Calculated properties

* Be2 Cd1 Pb1 Se6 Sn2 (space group Pm, no. 6): HSE (remark: doubtful: it includes the strain energy of another functional's geometry) mixing energy relative to PbSnBeSe3 and CdSnBeSe3 in the P21/m structure 2.822 meV per atom